Simulation summary

Task: estimate the SevenNet-0 (machine-learned potential) result for Hf2ZrTiSi4 (Pm).
Answer: bulk modulus 147 GPa

Task: estimate the MACE-MPA-0 (machine-learned potential) result for Ti2Co2In (P4/mbm).
Answer: bulk modulus 129 GPa

Task: estimate the PET-MAD-S 1.6 (machine-learned potential) result for Au2Al2SeS3 (C2).
Answer: bulk modulus 43 GPa

Q: What does PET-OMat-S (machine-learned potential) give for CaNbO2 (R-3m)?
A: The bulk modulus is 175 GPa.